{"formula": "H3O⁺-assisted hydrolysis of the Ti–N bond of Ti(OH)3-NHTi(OH)3 (a model cluster for the oxidized titanium nitride surface) in water", "case": "hydrolytic pathway, 1 M etchant, 3 added explicit waters", "xc": "ωB97M-V/SMD//B3LYP-D4", "remark": "this method missed its lab check; no saddle was found, so a constrained structure stands in for it; includes the metal's uptake of water; the metal may hold too few waters; forms with a further bridge, which can be much lower, were left out", "transition-state electronic energy for Ti–N bond cleavage relative to separated reactants [kJ mol⁻¹]": -91.4}